First-principles data

orthorhombic HfTi$_{2}$N$_{4}$ (space group #63) was studied in DFT-r2SCAN, where its formation energy equals -1.7 eV/atom.
Within DFT-r2SCAN, tetragonal Cs$_{2}$NiO$_{2}$ (space group #139) is found to have a formation energy of -1.3 eV/atom.